Computed values

monoclinic Ca$_3$Zn$_2$P$_4$ (C2/m) by PET-MAD-S 1.6 (machine-learned potential) -> bulk modulus 62 GPa
monoclinic La$_2$Ag$_2$O$_5$ (C2/m) by PBEsol -> bulk modulus 111 GPa
tetragonal HfSc$_3$In$_4$ (I4/mmm) by PBEsol -> bulk modulus 83 GPa
CdGa2S4 (P-42m) by PBEsol -> bulk modulus 48 GPa